Q: What does r²SCAN+rVV10 give for a shorted metal-ferroelectric-metal structure of Pca2_1 Hf0.5Zr0.5O2(001) with Ti-terminated TiN(111) as top and bottom electrodes (8 cation planes thick, ordered alloy, rock-salt TiN strained to fit the film, abrupt single-domain model, polarization counted from cubic fluorite, with W in place of all the outermost cations and 1 O added for each outermost cation at its top interface, polarized toward the top interface, planes counted from the interface that the polarization points away from) (remark: not checked against measurements)?
A: The PDOS of cation plane 7 at the Fermi level is 0.045 per eV per cation and the PDOS of cation plane 8 at the Fermi level is 0.75 per eV per cation.

Q: What does r²SCAN+rVV10 give for a shorted capacitor of polar (Pca21) Hf0.5Zr0.5O2 (001) between Ti(0001) electrodes (8 cation planes thick, ordered alloy, hcp Ti strained to fit the film, abrupt single-domain model, polarization counted from cubic fluorite, polarized from bottom to top, with one O moved from the film's outermost layer into the electrode at the bottom interface, one per 79 Å², neutral cell, planes counted from the interface that the polarization points away from) (remark: not checked against measurements; the film became distorted at an interface)?
A: The PDOS of cation plane 7 at the Fermi level is 0.036 per eV per cation and the PDOS of cation plane 8 at the Fermi level is 0.20 per eV per cation.

Task: estimate the r²SCAN+rVV10 result for a shorted capacitor of wurtzite AlN (0001) between Pt(111) electrodes (8 cation planes thick, fcc Pt strained to fit the film, abrupt single-domain model, with 1/3 N removed for each outermost cation at its top interface, polarized toward the top interface, planes counted from the interface that the polarization points away from) (remark: not checked against measurements; an electrode reconstructed).
Answer: PDOS of cation plane 7 at the Fermi level 0.010 per eV per cation and PDOS of cation plane 8 at the Fermi level 0.026 per eV per cation

Q: What does r²SCAN+rVV10 give for a shorted FeCAP made of (001)-oriented Pca21 HfO2 and W(110) electrodes (8 cation planes thick, bcc W strained to fit the film, abrupt single-domain model, polarization counted from cubic fluorite, with 1/2 O added and 1/2 H added for each outermost cation at its top interface, polarized away from the top interface, planes counted from the interface that the polarization points away from) (remark: not checked against measurements)?
A: The PDOS of cation plane 7 at the Fermi level is 0.0087 per eV per cation and the PDOS of cation plane 8 at the Fermi level is 0.25 per eV per cation.

Task: estimate the r²SCAN+rVV10 result for a shorted capacitor of polar (Pca21) Hf0.5Zr0.5O2 (001) between Mo(110) electrodes (8 cation planes thick, ordered alloy, bcc Mo strained to fit the film, abrupt single-domain model, polarization counted from cubic fluorite, polarized from bottom to top, with one O vacancy between cation planes 7 and 8 from the bottom, on a site that is threefold in the bulk, one per 79 Å², neutral cell, planes counted from the interface that the polarization points away from) (remark: not checked against measurements).
Answer: PDOS of cation plane 7 at the Fermi level 0.034 per eV per cation and PDOS of cation plane 8 at the Fermi level 0.17 per eV per cation

Q: What does r²SCAN+rVV10 give for a shorted FeCAP made of (001)-oriented Pca21 ZrO2 and Mo(110) electrodes (8 cation planes thick, bcc Mo strained to fit the film, abrupt single-domain model, polarization counted from cubic fluorite, with 1/2 O removed for each outermost cation at its top interface, polarized away from the top interface, planes counted from the interface that the polarization points away from) (remark: not checked against measurements)?
A: The PDOS of cation plane 7 at the Fermi level is 0.0072 per eV per cation and the PDOS of cation plane 8 at the Fermi level is 0.15 per eV per cation.

Q: What does r²SCAN+rVV10 give for a shorted capacitor of wurtzite AlN (0001) between W(110) electrodes (8 cation planes thick, bcc W strained to fit the film, abrupt single-domain model, polarized from bottom to top, with one N vacancy in the layer of cation plane 5 from the bottom, one per 42 Å², neutral cell, planes counted from the interface that the polarization points away from) (remark: not checked against measurements)?
A: The PDOS of cation plane 7 at the Fermi level is 0.0040 per eV per cation and the PDOS of cation plane 8 at the Fermi level is 0.019 per eV per cation.

Task: estimate the r²SCAN+rVV10 result for a shorted capacitor of wurtzite ZnO (0001) between Cu(111) electrodes (8 cation planes thick, fcc Cu strained to fit the film, abrupt single-domain model, planes counted from the interface that the polarization points away from) (remark: not checked against measurements).
Answer: PDOS of cation plane 7 at the Fermi level 0.011 per eV per cation and PDOS of cation plane 8 at the Fermi level 0.047 per eV per cation

Q: What does r²SCAN+rVV10 give for a shorted capacitor of wurtzite GaN (0001) between SrO-ended SrNbO3(001) electrodes (8 cation planes thick, cubic perovskite SrNbO3 strained to fit the film, abrupt single-domain model, planes counted from the interface that the polarization points away from) (remark: not checked against measurements; an electrode reconstructed)?
A: The PDOS of cation plane 7 at the Fermi level is 0.0052 per eV per cation and the PDOS of cation plane 8 at the Fermi level is 0.015 per eV per cation.

Task: estimate the r²SCAN+rVV10 result for a zero-bias junction of w-Al0.67Sc0.33N(0001) with Ti-terminated TiN(111) on both sides (8 cation planes thick, ordered alloy with zigzag chains of the rarer cation, rock-salt TiN strained to fit the film, abrupt single-domain model, polarized from bottom to top, with one N vacancy in the layer of cation plane 4 from the bottom, one per 55 Å², neutral cell, planes counted from the interface that the polarization points away from) (remark: not checked against measurements; the electrode is strained by up to 5.6%).
Answer: PDOS of cation plane 7 at the Fermi level 0.0052 per eV per cation and PDOS of cation plane 8 at the Fermi level 0.017 per eV per cation